First-principles data

When a shorted metal-ferroelectric-metal structure of Pca2_1 HfO2(001) with Ti-terminated TiN(111) as top and bottom electrodes (8 cation planes thick, rock-salt TiN strained to fit the film, abrupt single-domain model, polarization counted from cubic fluorite, with 1/2 O removed and 1/2 N added for each outermost cation at its top interface, polarized away from the top interface) is calculated with PBEsol on r²SCAN+rVV10 geometries (remark: not checked against measurements; includes any change in the interface's reconstruction), the energy change from the stoichiometric interface (relative to O2 and N2 at 0 K, uncorrected) is 1.80 eV per O replaced. When a shorted metal-ferroelectric-metal structure of Pca2_1 Hf0.5Zr0.5O2(001) with Ti-terminated TiN(111) as top and bottom electrodes (8 cation planes thick, ordered alloy, rock-salt TiN strained to fit the film, abrupt single-domain model, polarization counted from cubic fluorite, with 1/2 O removed and 1/2 N added for each outermost cation at its top interface, polarized toward the top interface) is calculated with spin-polarized r²SCAN+rVV10 on geometries relaxed without spin (remark: not checked against measurements; the film became distorted at an interface; the reference film became distorted at an interface; includes any change in the interface's reconstruction), the energy change from the stoichiometric interface (relative to O2 and N2 at 0 K, uncorrected) is 1.80 eV per O replaced.